DFT results

Task: estimate the GLLB-SC result for ordered Mg₀.₂₅Cd₀.₇₅Se₀.₅Te₀.₅ in P3m1, no. 156.
Answer: calculated energy gap 1.07 eV

Q: What does GGA-PBEsol give for TiCoNiSi₆ in P3m1, no. 156 (shear strain of +1.5% between the [0001] and [112̄0] directions)?
A: The DOS within ~0.2 eV of EF is 0.253 states/eV per atom, the total energy per atom referenced to zero strain is 1.036 meV atom⁻¹ and the shear stress σs is 1.604 GPa.

Q: What does LDA give for CdCuV₂O₇ in C2, no. 5?
A: The atomic volume is 12.0 Å³ per atom.

Q: What does HSEsol give for ordered CuIn₀.₅Al₀.₅O₂ in P3̄m1, no. 164?
A: The calculated energy gap is 2.07 eV.

Task: estimate the HSE06@PBE result for a nanosheet of GaS (-1.5% equibiaxial in-plane strain).
Answer: calculated energy gap 3.58 eV

Q: What does PET-OMat-S (machine-learned potential) give for Mg3AsH3 in Pm-3m?
A: The polycrystalline shear modulus in the Voigt-Reuss-Hill approximation is 34.06 GPa, the Hill Young's modulus EH is 82.90 GPa, the c11 is 102.5 GPa, the c12 is 22.00 GPa and the c44 is 30.47 GPa.

Q: What does GGA-PBE give for MgCO₃ in Pnma, no. 62?
A: The me* is 1.91 m₀.

Task: estimate the GGA-PBE result for Ti₂HgN₂ in P4mm, no. 99 (remark: without LO-TO splitting).
Answer: maximum zone-center phonon frequency (no LO-TO splitting) 611 1/cm